Formula; Symmetry; Functional; Result
Y6AuZn2; Immm; r2SCAN; "unscreened plasma energy of free electrons 1.61 eV; least unscreened plasma energy over polarisations 1.49 eV; lowest plasmon 12.33 eV; plasmonic quality −ε1/ε2 at 633 nm 0.38; sunlight absorbed by an opaque piece 41 %; daylight through a 10 nm film 31 %"
tetragonal AgAu2GeTe4; I-42m, no. 121; r²SCAN+rVV10; "unscreened plasma energy of free electrons 3.05 eV; least unscreened plasma energy over polarisations 2.94 eV; lowest plasmon 12.64 eV; sunlight absorbed by an opaque piece 64 %; daylight through a 10 nm film 54 %; width of hyperbolic range 0.00 eV"
RhIr5Al6; Cmmm; r2SCAN; "unscreened plasma energy of free electrons 4.23 eV; least unscreened plasma energy over polarisations 4.14 eV; lowest plasmon 21.38 eV; sunlight absorbed by an opaque piece 49 %; daylight through a 10 nm film 33 %; width of hyperbolic range 0.00 eV"
tetragonal Pd2InO4; I4_1/a, no. 88; r2SCAN; "unscreened plasma energy of free electrons 3.10 eV; least unscreened plasma energy over polarisations 0.40 eV; sunlight absorbed by an opaque piece 68 %; daylight through a 10 nm film 68 %; width of hyperbolic range 0.81 eV; mean interband ε2 from 800 to 2500 nm 2.6"
tetragonal Ni2Cu7Zn3; I4/mmm, no. 139; r2SCAN; "unscreened plasma energy of free electrons 6.82 eV; least unscreened plasma energy over polarisations 6.37 eV; lowest plasmon 10.77 eV; plasmonic quality −ε1/ε2 at 633 nm 0.94; sunlight absorbed by an opaque piece 25 %; daylight through a 10 nm film 31 %"
CaRhIrGa2; I-4m2; r2SCAN; "unscreened plasma energy of free electrons 2.92 eV; least unscreened plasma energy over polarisations 2.20 eV; lowest plasmon 13.66 eV; plasmonic quality −ε1/ε2 at 633 nm 0.12; sunlight absorbed by an opaque piece 42 %; daylight through a 10 nm film 26 %"
tetragonal Zr4RhPd; P4/mmm, no. 123; r2SCAN; "unscreened plasma energy of free electrons 4.15 eV; least unscreened plasma energy over polarisations 3.43 eV; lowest plasmon 11.71 eV; plasmonic quality −ε1/ε2 at 633 nm 0.10; sunlight absorbed by an opaque piece 39 %; daylight through a 10 nm film 18 %"
monoclinic Zr6GeAs3P2; C2/m, no. 12; r2SCAN; "unscreened plasma energy of free electrons 3.47 eV; least unscreened plasma energy over polarisations 2.59 eV; lowest plasmon 18.45 eV; sunlight absorbed by an opaque piece 47 %; daylight through a 10 nm film 30 %; width of hyperbolic range 0.00 eV"
monoclinic Ru2Ir3; C2/c, no. 15; r2SCAN; "unscreened plasma energy of free electrons 7.62 eV; least unscreened plasma energy over polarisations 7.52 eV; sunlight absorbed by an opaque piece 28 %; daylight through a 10 nm film 8 %; width of hyperbolic range 0.00 eV; mean interband ε2 from 800 to 2500 nm 45"
cubic PdPtCuIn; F-43m, no. 216; r2SCAN; "unscreened plasma energy of free electrons 7.09 eV; plasmonic quality −ε1/ε2 at 633 nm 0.68; sunlight absorbed by an opaque piece 31 %; daylight through a 10 nm film 38 %; mean interband ε2 from 800 to 2500 nm 16"
tetragonal TaW; P4/nmm, no. 129; r2SCAN; "unscreened plasma energy of free electrons 7.44 eV; least unscreened plasma energy over polarisations 7.15 eV; plasmonic quality −ε1/ε2 at 633 nm 0.01; sunlight absorbed by an opaque piece 37 %; daylight through a 10 nm film 21 %; mean interband ε2 from 800 to 2500 nm 21"
monoclinic Ca2Rh2Si; C2/c, no. 15; r2SCAN; "unscreened plasma energy of free electrons 2.81 eV; least unscreened plasma energy over polarisations 1.72 eV; lowest plasmon 11.40 eV; sunlight absorbed by an opaque piece 47 %; daylight through a 10 nm film 28 %; width of hyperbolic range 0.00 eV"